First-principles data

Compound, Space group, Case, Functional, Remark, Result
gaseous GeH2(CF3)⁺, -, "singlet, cation of: dihydrido(trifluoromethyl)germanium", ωB97X-D3(BJ), -, ZPE correction 0.787 eV; ω_min (harmonic) 109 cm⁻¹; highest harmonic vibrational frequency 2287 cm⁻¹
W_2 supported on α-cristobalite SiO2(101) at a surface NH2 coverage of 4.9 nm⁻², -, unreacted with the surface, HSE06+D3(BJ)//r²SCAN+rVV10, "the same calculation in r2SCAN+rVV10 missed its lab check; rests on an intact structure that is metastable against reacting with the surface; the surface is metastable, as it has a lower form; the flat form isn't level", energy of the heaped or upright form less the flat-lying form -0.15 eV
reaction [Mg(H2O)6]²⁺(aq) + F⁻(aq) ⇌ [MgF(H2O)5]⁺(aq) + H2O, -, -, r²SCAN-D4/SMD//B3LYP-D4 with no outer waters, the same calculation in ωB97M-V/SMD missed its lab check; the method's mean absolute error on like measurements is 8.8 log units, binding constant expressed as log10 K at 25 °C 14.8
α-silicon nitride, "P31c, No. 159", chromium interstitial, hybrid DFT (HSE06), a lower state may be missing; less sure for a partly filled d or f shell; the host's gap may be too narrow; this method missed its lab check, (2+/1+) defect level above the top of the valence band 2.03 eV; (2+/1+) defect level below the bottom of the conduction band 4.11 eV; (1+/3−) defect level above the top of the valence band 5.12 eV; (1+/3−) defect level below the bottom of the conduction band 1.01 eV
diamond cubic silicon, "Fd-3m, No. 227", "germanium–chlorine defect pair (Ge_Si–Cl_i), charge +1, C1 symmetry, local vibrational mode: the only one, an asymmetric Si-Cl-Si stretch", DFT (r2SCAN), may depend on the cell's size and k-points, isotope shift of the harmonic wavenumber (³⁷Cl in place of ³⁵Cl at the defect's Cl) -1.6 cm-1
gas-phase reaction Si(CH3)3(N(CH3)2) + Si(OH)2(OSiH3)2 → Si(CH3)3(OSi(OH)(OSiH3)2) + HN(CH3)2, -, second reactant: a molecular model of a geminal silanol; surface modeled: silica, PW6B95-D3(BJ)//ωB97X-D3(BJ), not checked against measurements, Δ_rH(298 K) -78.2 kJ/mol
NaCl-type AlN with calcium substituting for 8.33% of the cations and oxygen for 8.33% of the anions, -, "stress-free, one quasi-random Al44Ca4N44O4 cell", HSE06 on r²SCAN+rVV10 geometries, not checked against measurements, "valence band top measured from that of the wurtzite phase, using anion alignment 0.35 eV; E_CBM − E_CBM(wurtzite), aligned at the anions 0.96 eV"
two-atom system of uncharged O and V in free space, -, "lowest electronic state found, spin-unrestricted", scalar-relativistic MP2, unlike r2SCAN's, number of spin-up minus spin-down electrons with the atoms 0.6 Å apart 1